{"formula": "Co3MnO8", "sg": "R-3m, rhombohedral", "xc": "r²SCAN+U+rVV10", "splitting between the top valence band and the next same-spin band [eV]": 0.07}
{"formula": "Ba2InZrO6", "sg": "Fm-3m, cubic", "xc": "r2SCAN meta-GGA", "n(Zr 4d) per atom summed over filled states": 1.9, "Zr 4d-band center vs. EF (occupied states) [eV]": -2.54, "n(O 2p) per atom summed over filled states": 5.1, "O 2p-band center vs. EF (occupied states) [eV]": -1.50}
{"formula": "Nb2Co2Pt", "sg": "P4/mbm, tetragonal", "xc": "r2SCAN meta-GGA", "bare conduction-electron plasma energy Ep [eV]": 2.87, "smallest principal value of unscreened ħω_p [eV]": 2.31, "lowest bulk plasmon energy [eV]": 14.42, "solar absorptance αs (opaque) [%]": 42, "VLT (10 nm film) [%]": 16, "hyperbolic window width [eV]": 0.00}
{"formula": "K2SrNb6F18", "sg": "R-3, rhombohedral", "xc": "r2SCAN meta-GGA", "ΔEf [eV per atom]": -3.15}
{"formula": "C17H17ClN2O2", "sg": "Pc", "xc": "r²SCAN+rVV10", "n(N 2p) per atom summed over filled states": 3.3, "centroid of the occupied N 2p PDOS (E_VBM = 0) [eV]": -4.12, "n(Cl 3p) per atom summed over filled states": 5.1, "centroid of the occupied Cl 3p PDOS (E_VBM = 0) [eV]": -3.71}
{"formula": "YScOSe2", "sg": "P4/nmm", "xc": "r2SCAN meta-GGA", "V/N [Å³ per atom]": 20.7}
{"formula": "La4OsPtBr2", "sg": "P2/m, monoclinic", "xc": "r²SCAN+rVV10", "bare conduction-electron plasma energy Ep [eV]": 1.96, "smallest principal value of unscreened ħω_p [eV]": 0.80, "lowest bulk plasmon energy [eV]": 10.68, "solar absorptance αs (opaque) [%]": 59, "VLT (10 nm film) [%]": 49, "hyperbolic window width [eV]": 0.02}
{"formula": "Y6SbS5", "sg": "C2/m", "xc": "r2SCAN meta-GGA", "ΔEf [eV per atom]": -2.08}
{"formula": "Au3SnBi3", "sg": "R-3, rhombohedral", "xc": "r²SCAN+rVV10", "gold 5d density of states at the Fermi energy per eV per gold atom": 0.098, "tin 5s density of states at the Fermi energy per eV per tin atom": 0.084, "tin 5p density of states at the Fermi energy per eV per tin atom": 0.53, "bismuth 6s density of states at the Fermi energy per eV per bismuth atom": 0.024, "bismuth 6p density of states at the Fermi energy per eV per bismuth atom": 0.52}
{"formula": "AgInTeS", "sg": "Cc, monoclinic", "xc": "r²SCAN+rVV10 shifted to the HSE06 gap", "static refractive index n(0)": 2.79, "ε∞": 7.76, "n at 589 nm": 3.11, "optical birefringence (λ → ∞)": 0.033, "refractive-index anisotropy at 589 nm": 0.084, "direct absorption onset at α = 1 μm⁻¹ [eV]": 1.30}
{"formula": "C12H12N2O5S", "sg": "P-1", "xc": "r²SCAN+rVV10", "main component Vzz of the EFG tensor at S [×10²¹ V/m²]": 4.34, "η of the EFG at S": 0.37, "size of the S NMR quadrupolar coupling CQ [MHz]": 7.28, "frequency of the uppermost S NQR line [MHz]": 3.72}
{"formula": "Sr2NiSb2", "sg": "C2/m", "xc": "r²SCAN+rVV10", "plasma energy ħω_p [eV]": 2.25, "rms Fermi velocity ⟨v_F²⟩^(1/2) [×10⁵ m/s]": 3.34, "ρ0 × λ [×10⁻¹⁶ Ω m²]": 36.1, "smallest intraband plasma frequency [eV]": 0.93, "highest plasma frequency ωp in any direction [eV]": 3.36, "product of resistivity and electron mean free path along the most favourable axis [×10⁻¹⁶ Ω m²]": 19.1}